Computed values

Mn2SrAs2 [I4/mmm] by r²SCAN -> 3d orbital population per Mn atom (occupied states) 5.6, DOS-weighted average of E − E_VBM over occupied Mn 3d states -3.18 eV, 4s orbital population per As atom (occupied states) 1.7, DOS-weighted average of E − E_VBM over occupied As 4s states -11.10 eV, 4p orbital population per As atom (occupied states) 4.5, DOS-weighted average of E − E_VBM over occupied As 4p states -2.97 eV
Cr2AmP4O14 [P-1] by r²SCAN+U -> 3d orbital population per Cr atom (occupied states) 4.0, DOS-weighted average of E − E_VBM over occupied Cr 3d states -5.24 eV, 6d orbital population per Am atom (occupied states) 0.7, DOS-weighted average of E − E_VBM over occupied Am 6d states -7.03 eV, 5f orbital population per Am atom (occupied states) 6.9, DOS-weighted average of E − E_VBM over occupied Am 5f states -0.20 eV
In4ZrSc5 [P4/mmm] by r²SCAN -> 3d orbital population per Sc atom (occupied states) 1.8, Sc 3d-band center vs. EF (occupied states) -1.32 eV, 4d orbital population per Zr atom (occupied states) 3.2, Zr 4d-band center vs. EF (occupied states) -1.13 eV, 5s orbital population per In atom (occupied states) 1.2, In 5s-band center vs. EF (occupied states) -5.87 eV
C8H4F4N2O [P-1] by r²SCAN+rVV10 -> 2p orbital population per N atom (occupied states) 3.5, DOS-weighted average of E − E_VBM over occupied N 2p states -6.22 eV, 2p orbital population per F atom (occupied states) 5.2, DOS-weighted average of E − E_VBM over occupied F 2p states -6.61 eV